Calculated properties

At the B3LYP-D4/C-PCM with 12 explicit outer waters level, the uncharged aqueous species [GeCl<sub>3</sub>(OH)] (tetrahedral shape, 2S + 1 = 1) (remark: a structure keeps a stray imaginary mode) shows a mean bond length ⟨Ge–Cl⟩ of 2.152 Å, a ⟨r(Ge–O<sub>OH</sub>)⟩ of 1.747 Å, a number of H-bonds donated to outer-shell waters of 1 and a count of accepted hydrogen bonds from outer-sphere water of 2.

At the B3LYP-D4/C-PCM with 12 explicit outer waters level, aqueous [GeCl4(OH)2]²⁻ (octahedral, singlet) (remark: a species often fell apart among outer waters) shows a mean bond length ⟨Ge–Cl⟩ of 2.377 Å, a ⟨r(Ge–O<sub>OH</sub>)⟩ of 1.864 Å, a number of H-bonds donated to outer-shell waters of 1 and a count of accepted hydrogen bonds from outer-sphere water of 8.